First-principles data

Formula; Symmetry; Case; Theory; Result
Ga2CuAuLa; No. 129; -; PBEsol+D3(BJ); density of states within about 0.2 eV of the Fermi energy 0.596 states/eV per atom
NbO; No. 221; shear strain of +6.75% between the [001] and [110] directions; WC; "density of states within about 0.2 eV of the Fermi energy 0.407 states/eV per atom; energy relative to the unstrained structure 19.94 meV/atom; shear stress σ_s 7.559 GPa"